Simulation summary

* cubic diamond (C), Si-Mg pair (Si_C–Mg_C), charge +1, spin 1/2, about Cs symmetry, nucleus: C with 4 C at 1.48 to 1.57 Å, 1.48 Å from the atom with the most spin, mean of 2 alike: r2SCAN on HSE06 geometries (remark: probably depends on the cell's size; in a test radical the isotropic part was over 25% off the all-electron value) A_iso(¹³C) -7.02 MHz, ¹³C anisotropic hyperfine parameter b (A∥ = a + 2b) 2.60 MHz
* 4H-SiC, F-Cl pair (F_i–Cl_C), 4H polytype, charge +1, spin 1/2, on the hexagonal site of C, about C1 symmetry, nucleus: C with 4 Si at 1.84 to 1.91 Å, 1.84 Å from the atom with the most spin: PBEsol on HSE06 geometries A_iso(¹³C) 21.9 MHz, ¹³C anisotropic hyperfine parameter b (A∥ = a + 2b) 1.04 MHz, atomic spin population (Voronoi partitioning) 0.024 electrons